DFT results

Task: estimate the HSE06 hybrid DFT result for a complex of Sn at the Hf position and Nb at the Hf position in monoclinic hafnium oxide (charge 0, spin 1/2, about C1 symmetry, nucleus: Sn with 7 O at 2.03 to 2.36 Å, part of the defect, 3.4 Å from the atom with the most spin).
Answer: spin-up minus spin-down electron count in the atom's Voronoi cell 0.019 electrons, local s-channel spin population (PAW-sphere projection) 0.025 electrons, p-projected spin magnetization within the atom's PAW sphere 0.006 electrons and d contribution to the site's PAW-sphere spin magnetisation 0.001 electrons